Compound  Space group  Case  Functional  Remark  Isotropic ²⁹Si hyperfine coupling a [MHz]  Axial ²⁹Si hyperfine coupling b (A∥ = a + 2b) [MHz]
elemental silicon (Si)  -  C–As complex (C_i–As_Si), charge 0, spin 1/2, about Cs symmetry, nucleus: Si with 1 C at 1.85 Å and 3 Si at 2.35 to 2.44 Å, 1.85 Å from the atom with the most spin  DD-PBE0 on HSE06 geometries  sensitive to the k-mesh; the isotropic part lacks core polarization  26.3  -0.44
4H-carborundum  P6_3mc  F–C complex (F_i–C_i), 4H polytype, charge -2, spin 1/2, about Cs symmetry, nucleus: Si with 5 C at 1.86 to 1.95 Å, 1.87 Å from the atom with the most spin  HSE06  the isotropic part lacks core polarization  21.7  0.22